At the rev-vdW-DF2//r2SCAN+rVV10 level, the reaction O-H* + SiH3Cl → O-SiH3* + HCl on amorphous HfO2 with 6.7 OH per 100 Å² of surface (A = 1.19 nm² per cell) (remark: not checked against measurements; one patch of a glass that a learned potential made) shows an overall energy change from isolated reactants to isolated products (with annealing of the surface) of -0.27 eV.